Computed values

RPBE//r²SCAN+rVV10 gives the reaction N-H* + SiMe(OMe)3 → N-SiMe(OMe)2* + MeOH (first ligand exchange) on β-Si$_{3}$N$_{4}$(0001) terminated with 6.0 NH$_{2}$ and 6.0 NH groups per nm² (lateral cell size 1.50 nm²) (remark: r2SCAN+rVV10 missed its lab check on barriers; a higher saddle may lie on the way) an energy barrier relative to the adsorbed reactants of 1.67 eV, an E(TS) − E(separated reactants) of 1.92 eV, a back-reaction barrier from the surface-bound products of 0.80 eV and an overall barrier height including desorption, max(E$_{j}$ − E$_{i}$) over all states i and later states j of 1.92 eV.

rev-vdW-DF2 on r²SCAN+rVV10 geometries gives the reaction Ge-O + NH3 → Ge-NH2 + H-O of one molecule with one Ge-O bond in glassy GeO$_{2}$ (representative 1.76 Å Ge–O bond, attacked Ge with Ge–O distances 1.76, 1.76, 1.76, 1.77 Å, leaving O bonded to 2 Ge at 126° to the bond) (remark: barely checked against measurements; a learned potential made the glass; other bonds change too; probably about 0.2 eV too low, to judge by coupled cluster on molecules; the highest of 2 saddles; includes the molecule's move from another atom, where it may react more easily; a higher saddle may lie on the way) a barrier height from the molecule's lowest-energy configuration adjacent to the bond of 1.70 eV.

RPBE//r²SCAN+rVV10 gives the reaction GaCl3(g) → GaCl2* + Cl* (dissociative adsorption) at two atoms of one trimer (bare As and bare As) on clean InAs(111)B-(2×2) surface (lateral cell area of 1.92 nm²) (remark: r2SCAN+rVV10 missed its lab check on barriers) an activation barrier relative to the adsorbed state of 1.25 eV, an apparent barrier referenced to separated reactants of 1.18 eV and a reverse barrier of 0.77 eV.

rev-vdW-DF2//r²SCAN+rVV10 gives the etch step (*O)SiF3 + COF2(g) → *OCOF + SiF4(g) (COF2 breaking the last Si-O back bond; once the site has reacted with 2 HF) on a-SiO$_{2}$ (4.1 F/nm²) (initial d(Si-F) = 1.56, 1.57, 1.57 Å and d(Si-O) = 1.60 Å at the reacting Si, 1.60 Å bond broken, cell area 1.45 nm²) (remark: r2SCAN+rVV10 missed its lab check on barriers; one patch of a glass that a learned potential made; one site of one small amorphous model; the surface is metastable, as it has a lower form) an activation barrier relative to the adsorbed reactants of 2.23 eV, a ΔE‡ measured from the separated reactants of 1.93 eV and an energy barrier for the back reaction from the adsorbed product complex of 2.12 eV.

HSE06-D3(BJ)//r²SCAN+rVV10 predicts that the reaction H2O(g) → OH* + H* (dissociative adsorption; OH goes to the Al atom and H to the Sb atom) at two bonded surface atoms (bare Al and bare Sb) on bare AlSb(110) (lateral cell area of 1.61 nm²) (remark: r2SCAN+rVV10 missed its lab check on barriers) has an activation barrier relative to the adsorbed state of 1.24 eV, an apparent barrier referenced to separated reactants of 0.05 eV and a reverse barrier of 0.88 eV.

HSE06-D3(BJ)//r²SCAN+rVV10 gives the reaction SH* → S* + H* (decomposition of an adsorbed fragment; the group's H moves to a surface Ge atom that is two bonds from its site, and its S atom bonds to a surface Ge atom that is bonded to its site) at the two atoms of one dimer (Ge-SH and Ge-H) on otherwise clean Ge(001)-2×1 (2.56 nm² cell) (remark: r2SCAN+rVV10 missed its lab check on barriers; may be too high, as neighbouring dimers tilt alike at a saddle) an activation energy of 1.28 eV and a reverse barrier of 1.22 eV.

rev-vdW-DF2//r²SCAN+rVV10 gives the reaction Zn(C2H5)2(g) + H* → ZnC2H5* + C2H6(g) (exchange with a surface group; the molecule's C atom bonds to the surface group's H atom, and the rest of the molecule stays on the surface) at a surface P atom on H/GaP(001)-(2×2) (all dimers bearing one H, surface cell of 1.18 nm²) (remark: not checked against measurements) an energy barrier relative to the adsorbed reactants of 0.83 eV, an E(TS) − E(separated reactants) of 0.27 eV, a back-reaction barrier from the surface-bound products of 1.70 eV and an overall barrier height including desorption, max(E$_{j}$ − E$_{i}$) over all states i and later states j of 0.83 eV.

r²SCAN on r²SCAN+rVV10 geometries gives the reaction Si-O + H2O → Si-OH + H-O of one molecule with one Si-O bond in glassy TiSi$_{2}$O$_{6}$ (local geometry of one site picked for a low-energy final state: 1.64 Å bond from the attacked Si (4 O ligands) to the leaving O (bound to 1 Si and 1 Ti, 140° apart)) (remark: barely checked against measurements; a learned potential made the glass; other bonds change too; probably about 0.2 eV too low, to judge by coupled cluster on molecules; the search is unsure in glasses with a metal; includes the molecule's move from another atom, where it may react more easily) a barrier height from the molecule's lowest-energy configuration adjacent to the bond of 1.13 eV.

rev-vdW-DF2//r²SCAN+rVV10 predicts that the reaction CoCp(CO)2 → Co(C5H5)(CO)* + CO* (dissociative adsorption) on bare Al(111) (1.10 nm² cell) (remark: r2SCAN+rVV10 missed its lab check on barriers; a higher saddle may lie on the way) has an activation barrier relative to the adsorbed state of 1.04 eV, an apparent barrier referenced to separated reactants of -0.38 eV and a reverse barrier of 0.27 eV.

r²SCAN+rVV10 predicts that the reaction O-H* + AlEt3 → O-AlEt2* + C2H6 (first ligand exchange) on hydroxylated hexagonal La2O3(0001), with 10.0 OH per nm² (1.20 nm² cell) (remark: this method missed its lab check on barriers) has an activation barrier relative to the adsorbed state of 0.55 eV, an apparent barrier referenced to separated reactants of -1.90 eV and a reverse barrier height with respect to the products in their adsorbed state of 1.90 eV.

r²SCAN+rVV10 predicts that the reaction Br* + H* → HBr(g) (recombinative desorption) at the two atoms of the upper terrace's last dimer (Ge-Br and Ge-H) on otherwise clean Si(001)-2×1 with rebonded SB steps (4.73 nm² cell) (remark: this method missed its lab check on barriers; a structure isn't fully relaxed; no saddle was found; the steps were kept buckled, though a level form with spins is lower in some methods) has an activation energy of 2.12 eV.

r²SCAN+rVV10 predicts that the reaction Zn(C2H5)2(g) + H* → ZnC2H5* + C2H6(g) (exchange with a surface group; the molecule's C atom bonds to the surface group's H atom, and the rest of the molecule stays on the surface) at a surface N adatom on H-covered GaN(0001)-2×2 with N adatoms (1.05 nm² cell) (remark: not checked against measurements; a lower path may exist) has an activation barrier relative to the adsorbed state of 1.46 eV, an apparent barrier referenced to separated reactants of 0.74 eV, a reverse barrier height with respect to the products in their adsorbed state of 2.00 eV and an energetic span δE, max(E$_{j}$ − E$_{i}$) with state j after state i, desorption included of 1.46 eV.

RPBE//r²SCAN+rVV10 predicts that the reaction Cl* + H* → HCl(g) (recombinative desorption) at the two atoms of one dimer (Ge-Cl and Sn-H) on Cl-terminated Ge(001)-(2×1) except at the reaction site (lateral cell area of 2.56 nm²) (remark: r2SCAN+rVV10 missed its lab check on barriers) has an activation energy of 1.19 eV, a reverse barrier height with respect to the products in their adsorbed state of 0.67 eV and an energetic span δE, max(E$_{j}$ − E$_{i}$) with state j after state i, desorption included of 1.19 eV.

r²SCAN+rVV10 gives the ligand transfer F* + BCl3 → Cl* + BFCl2, which hands Cl to the added Zr atom (originally bonded to 6 F) on β-ZrF$_{4}$(100) with one additional formula unit of ZrF$_{4}$ (A = 1.54 nm² per surface cell) (remark: this method missed its lab check on barriers) an activation barrier relative to the adsorbed state of 0.06 eV, an energy of the TS referenced to the separated reactants of -0.34 eV and a reverse barrier (from the adsorbed state) of 0.34 eV.

r²SCAN on r²SCAN+rVV10 geometries predicts that the reaction Sn-O + NH3 → Sn-NH2 + H-O of one molecule with one Sn-O bond in glassy SnO$_{2}$ (via the lowest-energy TS located among the bonds studied) (remark: barely checked against measurements; a learned potential made the glass; probably about 0.2 eV too low, to judge by coupled cluster on molecules; the search is unsure in glasses with a metal; the attacked bond doesn't fully break; includes the molecule's move from another atom, where it may react more easily) has a barrier height from the molecule's lowest-energy configuration adjacent to the bond of 0.47 eV.

HSE06-D3(BJ)//r²SCAN+rVV10 gives the reaction Fe(CO)5 → Fe(CO)4* + CO (neutral ligand's displacement) on hydroxylated (0001) surface of α-Al$_{2}$O$_{3}$ with a bridging OH density of 15.3 nm⁻² (lateral cell area of 1.37 nm²) (remark: not checked against measurements) an activation barrier relative to the adsorbed state of 1.78 eV, an apparent barrier referenced to separated reactants of 1.09 eV, a reverse barrier height with respect to the products in their adsorbed state of 0.82 eV and an energetic span δE, max(E$_{j}$ − E$_{i}$) with state j after state i, desorption included of 1.78 eV.

rev-vdW-DF2//r²SCAN+rVV10 predicts that the reaction SiH2Cl2 → SiH2Cl* + Cl* (dissociative adsorption) on bare Re(0001) (1.05 nm² cell) (remark: r2SCAN+rVV10 missed its lab check on barriers; a lower path may exist) has an activation barrier relative to the adsorbed state of 0.33 eV, an apparent barrier referenced to separated reactants of -2.21 eV and a reverse barrier of 0.84 eV.

HSE06-D3(BJ)//r²SCAN+rVV10 gives the reaction NH2* → NH* + H* (decomposition of an adsorbed fragment; the group's H moves to a surface C atom that is two bonds from its site) at two neighbouring top atoms (C-NH2 and bare C) on otherwise H-covered diamond(111) (0.88 nm² cell) (remark: r2SCAN+rVV10 missed its lab check on barriers) an activation energy of 1.45 eV and a reverse barrier of 1.40 eV.

r²SCAN+rVV10 predicts that the reaction AsH2C(CH3)3(g) → AsHC(CH3)3* + H* (dissociative adsorption) at the two atoms of one dimer (bare As and bare As) on clean AlAs(001)-c(4×4)β surface (dimer at the centre of its block, simulation cell of 1.28 nm²) (remark: this method missed its lab check on barriers) has an activation barrier relative to the adsorbed state of 1.76 eV, an apparent barrier referenced to separated reactants of 1.27 eV and a ΔE‡_overall, largest rise from any state to a subsequent one of 1.76 eV.

RPBE//r²SCAN+rVV10 gives the reaction O-H* + TiF4 → O-TiF3* + HF (first ligand exchange) on hydroxylated m-HfO$_{2}$($\bar{1}$11) slab carrying 2.3 terminal OH and 2.3 bridging OH groups per square nanometre (lateral cell size 1.31 nm²) (remark: r2SCAN+rVV10 missed its lab check on barriers) an energy barrier relative to the adsorbed reactants of 0.92 eV, an E(TS) − E(separated reactants) of -0.20 eV, a back-reaction barrier from the surface-bound products of 0.52 eV and an overall barrier height including desorption, max(E$_{j}$ − E$_{i}$) over all states i and later states j of 0.92 eV.

r²SCAN+rVV10 predicts that the ligand transfer F* + Al(CH3)2(OCH3) → OCH3* + AlF(CH3)2, which hands OCH3 to a top La atom (originally bonded to 9 F) on LaF$_{3}$ (0001) (A = 1.33 nm² per surface cell) (remark: this method missed its lab check on barriers; a higher saddle may lie on the way; a lower path may exist; other bonds change too) has an activation barrier relative to the adsorbed state of 1.27 eV, an energy of the TS referenced to the separated reactants of -1.03 eV, an energy barrier of the back reaction from the adsorbed products of 1.04 eV and a highest overall barrier between any state and a later state, with the desorption step counted of 2.25 eV.

HSE06-D3(BJ)//r²SCAN+rVV10 gives the reaction Ge2H6(g) → GeH3* + GeH3* (dissociative adsorption; GeH3 goes to the Ge atom and GeH3 to the Ga atom) at the two atoms of one dimer (bare Ge and bare Ga) on otherwise H-covered Ge(001)-2×1 (2.56 nm² cell) (remark: r2SCAN+rVV10 missed its lab check on barriers) an activation barrier relative to the adsorbed state of 0.83 eV, an apparent barrier referenced to separated reactants of 0.08 eV and a ΔE‡_overall, largest rise from any state to a subsequent one of 0.83 eV.

r²SCAN+rVV10 gives the reaction Sr-O + NH3 → Sr-NH2 + H-O of one molecule with one Sr-O bond in amorphous SrTiO3 (at the bond with the lowest transition state found) (remark: barely checked against measurements; a learned potential made the glass; probably about 0.2 eV too low, to judge by coupled cluster on molecules; the search is unsure in glasses with a metal; the attacked bond doesn't fully break) a barrier height from the molecule's lowest-energy configuration adjacent to the bond of 0.54 eV.

RPBE//r²SCAN+rVV10 gives the reaction Al(CH3)2* + H* → AlCH3* + CH4(g) (elimination from an adsorbed fragment; the group's CH3 leaves with the other site's H) at two bonded surface atoms (In-H and N-Al(CH3)2) on otherwise clean InN(10$\bar{1}$0) surface (lateral cell area of 1.61 nm²) (remark: not checked against measurements; the surface rearranged as it relaxed) an E$_{a}$ from the start of the path of 1.26 eV and a reverse barrier height with respect to the products in their adsorbed state of 1.72 eV.